Calculated properties

Within r2SCAN+rVV10, a (1 $\bar{1}$ 0)-oriented surface of Ba$_7$Bi$_2$Te$_4$ (P1) (remark: may be polar) is found to have an E$_{surf}$ of 0.58 J/m^2.